Calculated properties

Within r2SCAN, an O atom (bonded to 3 In and 1 Zn; 3.25 Å from the defect) at an O vacancy with one H 3.9 Å away (charge -1; as H on metal; the missing O was bonded to 2 In and 1 Zn; the metals nearest to the vacant site are Ga at 1.1 Å, Zn at 1.8 Å, Zn at 2.0 Å, In at 3.3 Å and Zn at 3.4 Å) in a-InGaZnO (In:Ga:Zn = 3:1:1) (remark: not checked against measurements; a learned potential made the glass; it may ionize in a larger cell; metals trap two of the electrons, and in HSE06 such forms are almost never as stable as charge +1; without the cell's charged background, about 0.2 eV higher per unit of positive charge; with the core hole its sign may differ) is found to have an initial-state O 1s core-level shift (CLS) from the mean O binding energy in the defect-free film of 0.41 eV and an initial-state O 1s core-level shift (CLS) from the same atom's binding energy in the pristine structure of 0.04 eV. Within r2SCAN, an O atom (bonded to 3 Ga; 3.36 Å from the defect) at an O vacancy holding one H (charge +1; as H on metal; the missing O was bonded to 3 In and 1 Ga; nearest metals Ga at 1.9 Å, In at 2.1 Å, In at 2.3 Å, In at 2.7 Å and In at 3.6 Å) in amorphous indium gallium oxide with an atomic In:Ga ratio of 1:2 (remark: not checked against measurements; a learned potential made the glass; without the cell's charged background, about 0.2 eV higher per unit of positive charge; with the core hole its sign may differ) is found to have an initial-state O 1s core-level shift (CLS) from the mean O binding energy in the defect-free film of 0.92 eV and an initial-state O 1s core-level shift (CLS) from the same atom's binding energy in the pristine structure of 0.11 eV. Within r2SCAN, an O vacancy (charge +2) in amorphous indium zinc oxide with an atomic In:Zn ratio of 1:3 (remark: not checked against measurements; a learned potential made the glass; without the cell's charged background, about 0.2 eV higher per unit of positive charge; with the core hole its sign may differ; some sites include a lasting rearrangement of the glass) is found to have an initial-state O 1s core-level shift (CLS) in binding energy versus the same atoms in the pristine host, averaged first over O within a 4 Å radius of the defect and then over 34 defect sites of 0.17 eV, an initial-state O 1s binding energy shift (averaged over O atoms within 4 Å of the defect, relative to the same atoms in the defect-free structure, minimum of 34 sites) of -0.05 eV and an initial-state ΔE_B(O 1s) (mean for the defect's O neighbors within 4 Å, referenced to the same atoms in the defect-free cell, highest of 34 sites) of 0.33 eV. An O atom (bonded to 2 Ga and 1 Zn; 3.41 Å from the defect) at interstitial H (charge +1; as a hydroxyl; nearest metals Ga at 2.3 Å, Ga at 2.6 Å, Ga at 2.7 Å, Ga at 3.1 Å and Ga at 3.3 Å) in amorphous Ga-Zn oxide (Ga:Zn = 2:1) was studied in r2SCAN (remark: not checked against measurements; a learned potential made the glass; includes a lasting rearrangement of the glass; without the cell's charged background, about 0.2 eV higher per unit of positive charge; with the core hole its sign may differ), where its initial-state O 1s core-level shift (CLS) from the mean O binding energy in the defect-free film equals -0.38 eV and its initial-state O 1s core-level shift (CLS) from the same atom's binding energy in the pristine structure equals 0.10 eV. An O atom (bonded to 2 In and 2 Zn; 2.91 Å from the defect) at interstitial H (charge -1; as H on metal; nearest metals Zn at 1.7 Å, Zn at 1.7 Å, Zn at 2.1 Å, In at 3.4 Å and Zn at 3.5 Å) in amorphous indium zinc oxide with an atomic In:Zn ratio of 1:1 was studied in r2SCAN (remark: not checked against measurements; a learned potential made the glass; usually not the lowest form at this charge; includes a lasting rearrangement of the glass; without the cell's charged background, about 0.2 eV higher per unit of positive charge; with the core hole its sign may differ), where its initial-state O 1s core-level shift (CLS) from the mean O binding energy in the defect-free film equals 0.52 eV and its initial-state O 1s core-level shift (CLS) from the same atom's binding energy in the pristine structure equals 0.05 eV. An O atom (bonded to 2 In and 2 Zn; 2.86 Å from the defect) at interstitial H (charge +1; as a hydroxyl; nearest metals In at 2.6 Å, Zn at 2.6 Å, In at 2.7 Å, In at 2.7 Å and In at 3.0 Å) in amorphous indium zinc oxide with an atomic In:Zn ratio of 2:1 was studied in r2SCAN (remark: not checked against measurements; a learned potential made the glass; includes a lasting rearrangement of the glass; without the cell's charged background, about 0.2 eV higher per unit of positive charge; with the core hole its sign may differ), where its initial-state O 1s core-level shift (CLS) from the mean O binding energy in the defect-free film equals 0.26 eV and its initial-state O 1s core-level shift (CLS) from the same atom's binding energy in the pristine structure equals 0.12 eV. Within r2SCAN, an O atom (bonded to 3 In; 3.88 Å from the defect) at an O vacancy (charge +2; the missing O was bonded to 2 In and 2 Zn; nearest metals Zn at 2.3 Å, In at 2.4 Å, In at 2.4 Å, Zn at 2.7 Å and In at 3.8 Å) in amorphous indium zinc oxide with an atomic In:Zn ratio of 5:1 (remark: not checked against measurements; a learned potential made the glass; without the cell's charged background, about 0.2 eV higher per unit of positive charge; with the core hole its sign may differ) is found to have an initial-state O 1s core-level shift (CLS) from the mean O binding energy in the defect-free film of -0.05 eV and an initial-state O 1s core-level shift (CLS) from the same atom's binding energy in the pristine structure of 0.46 eV. An O atom (bonded to 3 Ga; to 1 In and 2 Ga without the defect; 2.35 Å from the defect) at interstitial H (charge -1; as H on metal; nearest metals In at 1.9 Å, Ga at 1.9 Å, Zn at 2.6 Å, Ga at 2.8 Å and Zn at 3.1 Å) in a-InGaZnO (In:Ga:Zn = 1:4:1) was studied in r2SCAN (remark: not checked against measurements; a learned potential made the glass; usually not the lowest form at this charge; includes a lasting rearrangement of the glass; without the cell's charged background, about 0.2 eV higher per unit of positive charge; with the core hole its sign may differ), where its initial-state O 1s core-level shift (CLS) from the mean O binding energy in the defect-free film equals 0.45 eV and its initial-state O 1s core-level shift (CLS) from the same atom's binding energy in the pristine structure equals -0.12 eV. Within r2SCAN, an O atom (bonded to 1 In, 1 Ga and 1 Zn; 2.60 Å from the defect) at an O vacancy with one H 2.4 Å away (charge -1; as H on metal; the missing O was bonded to 1 Ga and 2 Zn; the metals nearest to the vacant site are Zn at 1.5 Å, Ga at 1.6 Å, Zn at 1.6 Å, Zn at 3.5 Å and Ga at 3.6 Å) in amorphous InGaZnO4 with a low mass density of 5.24 g cm⁻³ (remark: not checked against measurements; a learned potential made the glass; metals trap two of the electrons, and in HSE06 such forms are almost never as stable as charge +1; without the cell's charged background, about 0.2 eV higher per unit of positive charge; with the core hole its sign may differ) is found to have an initial-state O 1s core-level shift (CLS) from the mean O binding energy in the defect-free film of -0.23 eV and an initial-state O 1s core-level shift (CLS) from the same atom's binding energy in the pristine structure of -0.14 eV. An O atom (bonded to 2 In and 1 Ga; 2.99 Å from the defect) at an O vacancy (charge +2; the missing O was bonded to 1 In, 1 Ga and 1 Zn; nearest metals Zn at 1.7 Å, Ga at 1.9 Å, In at 2.3 Å, Ga at 3.5 Å and Ga at 3.8 Å) in a-InGaZnO (In:Ga:Zn = 2:3:1) was studied in r2SCAN (remark: not checked against measurements; a learned potential made the glass; without the cell's charged background, about 0.2 eV higher per unit of positive charge; with the core hole its sign may differ), where its initial-state O 1s core-level shift (CLS) from the mean O binding energy in the defect-free film equals 0.19 eV and its initial-state O 1s core-level shift (CLS) from the same atom's binding energy in the pristine structure equals 0.20 eV. An O atom (bonded to 1 Ga and 3 Zn; 3.32 Å from the defect) at interstitial H (charge -1; as H on metal; nearest metals Ga at 1.6 Å, Ga at 2.4 Å, Zn at 3.0 Å, Zn at 3.2 Å and Zn at 3.3 Å) in amorphous gallium zinc oxide with an atomic Ga:Zn ratio of 1:2 was studied in r2SCAN (remark: not checked against measurements; a learned potential made the glass; usually not the lowest form at this charge; includes a lasting rearrangement of the glass; without the cell's charged background, about 0.2 eV higher per unit of positive charge; with the core hole its sign may differ), where its initial-state O 1s core-level shift (CLS) from the mean O binding energy in the defect-free film equals 0.70 eV and its initial-state O 1s core-level shift (CLS) from the same atom's binding energy in the pristine structure equals -0.19 eV. Within r2SCAN, an O atom (bonded to 4 In; 3.86 Å from the defect) at an O vacancy (charge +2; the missing O was bonded to 4 In; nearest metals In at 2.2 Å, In at 2.6 Å, In at 2.7 Å, In at 2.8 Å and In at 3.6 Å) in In2O3 (amorphous) (remark: not checked against measurements; a learned potential made the glass; includes a lasting rearrangement of the glass; without the cell's charged background, about 0.2 eV higher per unit of positive charge; with the core hole its sign may differ) is found to have an initial-state O 1s core-level shift (CLS) from the mean O binding energy in the defect-free film of 0.57 eV and an initial-state O 1s core-level shift (CLS) from the same atom's binding energy in the pristine structure of -0.01 eV. Within r2SCAN, an O atom (bonded to 2 In and 1 Ga; 3.13 Å from the defect) at an O vacancy (charge +2; the missing O was bonded to 3 Ga; nearest metals Ga at 2.2 Å, Ga at 2.5 Å, Ga at 2.6 Å, Ga at 2.8 Å and Ga at 3.1 Å) in amorphous indium gallium oxide with an atomic In:Ga ratio of 2:1 (remark: not checked against measurements; a learned potential made the glass; the structure isn't a minimum in HSE06; without the cell's charged background, about 0.2 eV higher per unit of positive charge; with the core hole its sign may differ) is found to have an initial-state O 1s core-level shift (CLS) from the mean O binding energy in the defect-free film of -0.19 eV and an initial-state O 1s core-level shift (CLS) from the same atom's binding energy in the pristine structure of 0.21 eV. An O atom (bonded to 2 In and 2 Zn; 3.83 Å from the defect) at interstitial H (charge +1; as a hydroxyl; nearest metals Ga at 2.4 Å, In at 2.6 Å, Zn at 2.9 Å, In at 3.1 Å and In at 3.2 Å) in amorphous In-Ga-Zn oxide (In:Ga:Zn = 5:1:6) was studied in r2SCAN (remark: not checked against measurements; a learned potential made the glass; without the cell's charged background, about 0.2 eV higher per unit of positive charge; with the core hole its sign may differ), where its initial-state O 1s core-level shift (CLS) from the mean O binding energy in the defect-free film equals 0.05 eV and its initial-state O 1s core-level shift (CLS) from the same atom's binding energy in the pristine structure equals 0.17 eV. An O atom (bonded to 1 In and 2 Zn; 3.85 Å from the defect) at an O vacancy holding two H (charge +2; as one H on metal and a hydroxyl; the missing O was bonded to 2 In, 1 Ga and 1 Zn; nearest metals In at 2.2 Å, Zn at 2.2 Å, In at 2.3 Å, Ga at 2.3 Å and In at 3.4 Å) in a-InGaZnO (In:Ga:Zn = 5:1:3) was studied in r2SCAN (remark: not checked against measurements; a learned potential made the glass; without the cell's charged background, about 0.2 eV higher per unit of positive charge; with the core hole its sign may differ), where its initial-state O 1s core-level shift (CLS) from the mean O binding energy in the defect-free film equals -0.76 eV and its initial-state O 1s core-level shift (CLS) from the same atom's binding energy in the pristine structure equals -0.03 eV. Within r2SCAN, an O atom (bonded to 1 In, 1 Ga and 1 Zn; 3.09 Å from the defect) at an O vacancy (charge 0; the missing O was bonded to 1 In, 1 Ga and 1 Zn; nearest metals In at 1.3 Å, Ga at 1.7 Å, Zn at 3.2 Å, In at 3.4 Å and Zn at 3.5 Å) in a-InGaZnO (In:Ga:Zn = 1:2:1) (remark: not checked against measurements; a learned potential made the glass; includes a lasting rearrangement of the glass; with the core hole its sign may differ) is found to have an initial-state O 1s core-level shift (CLS) from the mean O binding energy in the defect-free film of -0.05 eV and an initial-state O 1s core-level shift (CLS) from the same atom's binding energy in the pristine structure of 0.28 eV. Within r2SCAN, an O atom (bonded to 1 Ga and 3 Zn; 3.59 Å from the defect) at an O vacancy (charge 0; the missing O was bonded to 3 Zn; nearest metals Zn at 1.6 Å, Zn at 1.7 Å, Zn at 2.1 Å, Zn at 3.0 Å and Zn at 3.0 Å) in amorphous In-Ga-Zn oxide (In:Ga:Zn = 1:1:4) (remark: not checked against measurements; a learned potential made the glass; with the core hole its sign may differ) is found to have an initial-state O 1s core-level shift (CLS) from the mean O binding energy in the defect-free film of 0.57 eV and an initial-state O 1s core-level shift (CLS) from the same atom's binding energy in the pristine structure of 0.14 eV. An O atom (bonded to 1 In, 2 Ga and 1 Zn; 3.63 Å from the defect) at interstitial H (charge -1; as H on metal; nearest metals Zn at 1.7 Å, Zn at 1.7 Å, Ga at 2.9 Å, Zn at 3.1 Å and Ga at 3.4 Å) in a-InGaZnO (In:Ga:Zn = 1:3:6) was studied in r2SCAN (remark: not checked against measurements; a learned potential made the glass; usually not the lowest form at this charge; without the cell's charged background, about 0.2 eV higher per unit of positive charge; with the core hole its sign may differ), where its initial-state O 1s core-level shift (CLS) from the mean O binding energy in the defect-free film equals 0.36 eV and its initial-state O 1s core-level shift (CLS) from the same atom's binding energy in the pristine structure equals 0.17 eV. An O atom (bonded to 3 In and 1 Zn; 2.94 Å from the defect) at an O vacancy holding one H (charge +1; as H on metal; the missing O was bonded to 1 In and 2 Zn; nearest metals Zn at 1.8 Å, In at 2.0 Å, Zn at 2.6 Å, Zn at 3.4 Å and Zn at 3.4 Å) in a-InGaZnO (In:Ga:Zn = 2:1:3) was studied in r2SCAN (remark: not checked against measurements; a learned potential made the glass; without the cell's charged background, about 0.2 eV higher per unit of positive charge; with the core hole its sign may differ), where its initial-state O 1s core-level shift (CLS) from the mean O binding energy in the defect-free film equals -0.10 eV and its initial-state O 1s core-level shift (CLS) from the same atom's binding energy in the pristine structure equals 0.05 eV. An O atom (bonded to 1 In and 2 Ga; 2.49 Å from the defect) at an O vacancy (charge +2; the missing O was bonded to 2 In and 2 Ga; nearest metals Ga at 2.3 Å, In at 2.3 Å, Ga at 2.4 Å, In at 2.6 Å and Ga at 3.4 Å) in amorphous In-Ga oxide (In:Ga = 3:1) was studied in r2SCAN (remark: not checked against measurements; a learned potential made the glass; includes a lasting rearrangement of the glass; without the cell's charged background, about 0.2 eV higher per unit of positive charge; with the core hole its sign may differ), where its initial-state O 1s core-level shift (CLS) from the mean O binding energy in the defect-free film equals 0.62 eV and its initial-state O 1s core-level shift (CLS) from the same atom's binding energy in the pristine structure equals 0.47 eV. Within r2SCAN, an O atom (bonded to 3 Ga; 3.40 Å from the defect) at an O vacancy (charge +2; the missing O was bonded to 3 Ga; nearest metals Ga at 1.6 Å, Ga at 2.0 Å, Ga at 2.1 Å, Ga at 3.6 Å and Ga at 3.6 Å) in Ga2O3 (amorphous) (remark: not checked against measurements; a learned potential made the glass; includes a lasting rearrangement of the glass; without the cell's charged background, about 0.2 eV higher per unit of positive charge; with the core hole its sign may differ) is found to have an initial-state O 1s core-level shift (CLS) from the mean O binding energy in the defect-free film of -0.50 eV and an initial-state O 1s core-level shift (CLS) from the same atom's binding energy in the pristine structure of -0.16 eV. Within r2SCAN, an O atom (bonded to 1 Ga and 3 Zn; to 1 Ga and 2 Zn without the defect; 2.59 Å from the defect) at an O vacancy holding two H (charge +2; as one H on metal and a hydroxyl; the missing O was bonded to 1 Ga and 3 Zn; nearest metals Ga at 1.7 Å, Zn at 2.1 Å, Zn at 2.1 Å, Zn at 2.3 Å and Zn at 3.4 Å) in amorphous Ga-Zn oxide (Ga:Zn = 1:5) (remark: not checked against measurements; a learned potential made the glass; without the cell's charged background, about 0.2 eV higher per unit of positive charge; with the core hole its sign may differ) is found to have an initial-state O 1s core-level shift (CLS) from the mean O binding energy in the defect-free film of 0.11 eV and an initial-state O 1s core-level shift (CLS) from the same atom's binding energy in the pristine structure of 0.33 eV. An O atom (bonded to 1 Ga and 2 Zn; 2.89 Å from the defect) at interstitial H (charge -1; as H on metal; nearest metals Zn at 1.6 Å, Zn at 1.6 Å, Ga at 2.7 Å, Ga at 3.0 Å and Ga at 3.4 Å) in amorphous gallium zinc oxide with an atomic Ga:Zn ratio of 1:1 was studied in r2SCAN (remark: not checked against measurements; a learned potential made the glass; usually not the lowest form at this charge; includes a lasting rearrangement of the glass; without the cell's charged background, about 0.2 eV higher per unit of positive charge; with the core hole its sign may differ), where its initial-state O 1s core-level shift (CLS) from the mean O binding energy in the defect-free film equals -0.36 eV and its initial-state O 1s core-level shift (CLS) from the same atom's binding energy in the pristine structure equals -0.06 eV. An O atom (bonded to 4 Zn; 1.71 Å from the defect) at interstitial H (charge -1; as a hydroxyl; nearest metals Zn at 2.4 Å, Zn at 2.4 Å, Zn at 2.4 Å, Zn at 2.6 Å and Zn at 2.7 Å) in amorphous indium zinc oxide with an atomic In:Zn ratio of 1:5 was studied in r2SCAN (remark: not checked against measurements; a learned potential made the glass; metals trap two of the electrons, and in HSE06 such forms are almost never as stable as charge +1; includes a lasting rearrangement of the glass; without the cell's charged background, about 0.2 eV higher per unit of positive charge; with the core hole its sign may differ), where its initial-state O 1s core-level shift (CLS) from the mean O binding energy in the defect-free film equals -0.01 eV and its initial-state O 1s core-level shift (CLS) from the same atom's binding energy in the pristine structure equals 0.34 eV. Within r2SCAN, an O atom (bonded to 2 Ga; to 2 Ga and 1 Zn without the defect; 1.47 Å from the defect) at interstitial H (charge +1; as a hydroxyl; nearest metals Ga at 2.3 Å, Zn at 2.3 Å, Ga at 2.7 Å, Ga at 3.0 Å and Ga at 3.6 Å) in amorphous gallium zinc oxide with an atomic Ga:Zn ratio of 5:1 (remark: not checked against measurements; a learned potential made the glass; without the cell's charged background, about 0.2 eV higher per unit of positive charge; with the core hole its sign may differ) is found to have an initial-state O 1s core-level shift (CLS) from the mean O binding energy in the defect-free film of -0.41 eV and an initial-state O 1s core-level shift (CLS) from the same atom's binding energy in the pristine structure of -0.51 eV. Within r2SCAN, an O atom (bonded to 2 In and 1 Ga; 3.12 Å from the defect) at an O vacancy with one H 4.4 Å away (charge -1; as H on metal; the missing O was bonded to 3 In; the metals nearest to the vacant site are In at 1.5 Å, In at 2.2 Å, Ga at 2.5 Å, In at 2.7 Å and In at 3.5 Å) in a-InGaZnO (In:Ga:Zn = 3:1:2) (remark: not checked against measurements; a learned potential made the glass; it may ionize in a larger cell; metals trap two of the electrons, and in HSE06 such forms are almost never as stable as charge +1; includes a lasting rearrangement of the glass; without the cell's charged background, about 0.2 eV higher per unit of positive charge; with the core hole its sign may differ) is found to have an initial-state O 1s core-level shift (CLS) from the mean O binding energy in the defect-free film of 0.48 eV and an initial-state O 1s core-level shift (CLS) from the same atom's binding energy in the pristine structure of 0.05 eV. Within r2SCAN, an O atom (bonded to 3 Ga; 3.03 Å from the defect) at an O vacancy with one H 2.2 Å away (charge -1; as H on metal; the missing O was bonded to 3 Ga; the metals nearest to the vacant site are Ga at 1.5 Å, Ga at 1.6 Å, Ga at 2.2 Å, In at 3.2 Å and Ga at 3.4 Å) in amorphous indium gallium oxide with an atomic In:Ga ratio of 1:5 (remark: not checked against measurements; a learned potential made the glass; metals trap two of the electrons, and in HSE06 such forms are almost never as stable as charge +1; without the cell's charged background, about 0.2 eV higher per unit of positive charge; with the core hole its sign may differ) is found to have an initial-state O 1s core-level shift (CLS) from the mean O binding energy in the defect-free film of -0.22 eV and an initial-state O 1s core-level shift (CLS) from the same atom's binding energy in the pristine structure of -0.06 eV. Within r2SCAN, an O atom (bonded to 3 In and 2 Zn; 3.73 Å from the defect) at interstitial H (charge +1; as a hydroxyl; nearest metals Zn at 2.3 Å, In at 2.7 Å, Zn at 2.8 Å, In at 2.9 Å and Zn at 3.0 Å) in amorphous indium zinc oxide with an atomic In:Zn ratio of 1:2 (remark: not checked against measurements; a learned potential made the glass; includes a lasting rearrangement of the glass; without the cell's charged background, about 0.2 eV higher per unit of positive charge; with the core hole its sign may differ) is found to have an initial-state O 1s core-level shift (CLS) from the mean O binding energy in the defect-free film of -0.14 eV and an initial-state O 1s core-level shift (CLS) from the same atom's binding energy in the pristine structure of -0.05 eV. An O atom (bonded to 1 In, 1 Ga and 2 Zn; 3.80 Å from the defect) at interstitial H (charge +1; as a hydroxyl; nearest metals Zn at 2.5 Å, Zn at 2.5 Å, Ga at 2.5 Å, In at 2.7 Å and In at 3.2 Å) in a-InGaZnO (In:Ga:Zn = 2:1:2) was studied in r2SCAN (remark: not checked against measurements; a learned potential made the glass; without the cell's charged background, about 0.2 eV higher per unit of positive charge; with the core hole its sign may differ), where its initial-state O 1s core-level shift (CLS) from the mean O binding energy in the defect-free film equals 0.40 eV and its initial-state O 1s core-level shift (CLS) from the same atom's binding energy in the pristine structure equals 0.05 eV. Within r2SCAN, an O atom (bonded to 2 In and 2 Ga; 3.92 Å from the defect) at an O vacancy holding one H (charge +1; as H on metal; the missing O was bonded to 2 In and 2 Ga; nearest metals Ga at 1.8 Å, Ga at 2.1 Å, In at 2.5 Å, In at 2.6 Å and In at 3.6 Å) in amorphous In-Ga-Zn oxide (In:Ga:Zn = 3:2:1) (remark: not checked against measurements; a learned potential made the glass; without the cell's charged background, about 0.2 eV higher per unit of positive charge; with the core hole its sign may differ) is found to have an initial-state O 1s core-level shift (CLS) from the mean O binding energy in the defect-free film of 0.43 eV and an initial-state O 1s core-level shift (CLS) from the same atom's binding energy in the pristine structure of 0.08 eV. Within r2SCAN, an O atom (bonded to 2 In and 2 Ga; 2.23 Å from the defect) at an O vacancy (charge +2; the missing O was bonded to 1 In and 2 Ga; nearest metals In at 2.2 Å, Ga at 2.4 Å, Ga at 2.8 Å, In at 2.9 Å and In at 3.4 Å) in amorphous In-Ga oxide (In:Ga = 1:1) (remark: not checked against measurements; a learned potential made the glass; includes a lasting rearrangement of the glass; without the cell's charged background, about 0.2 eV higher per unit of positive charge; with the core hole its sign may differ) is found to have an initial-state O 1s core-level shift (CLS) from the mean O binding energy in the defect-free film of 0.24 eV and an initial-state O 1s core-level shift (CLS) from the same atom's binding energy in the pristine structure of 0.34 eV. An O atom (bonded to 3 In and 1 Ga; 3.10 Å from the defect) at an O vacancy (charge 0; the missing O was bonded to 2 Ga and 1 Zn; nearest metals Ga at 1.5 Å, Ga at 1.7 Å, Zn at 2.1 Å, Ga at 3.2 Å and In at 3.5 Å) in amorphous In-Ga-Zn oxide (In:Ga:Zn = 10:1:1) was studied in r2SCAN (remark: not checked against measurements; a learned potential made the glass; it may ionize in a larger cell; with the core hole its sign may differ), where its initial-state O 1s core-level shift (CLS) from the mean O binding energy in the defect-free film equals -0.13 eV and its initial-state O 1s core-level shift (CLS) from the same atom's binding energy in the pristine structure equals 0.06 eV.